r²SCAN run on D022 TiAl3 in I4/mmm, -0.8% uniaxial strain along [001] finished: volume = 15.6 Å³/atom
PBEsol run on calcium thioaluminate in I-4 finished: volume = 22.0 Å³/atom